Si diffusion along the Σ19 (331)[1-10] symmetric tilt grain boundary in fcc Al by RPBE (remark: the same calculation in r2SCAN missed its lab check) -> energy of the substitutional Si above the most stable state of Si there 0.00 eV, energy of the pair of substitutional Si and a vacancy on Al sites above the most stable state of Si there 0.39 eV, energy of the Si interstitial or interstitialcy above the most stable state of Si there 0.09 eV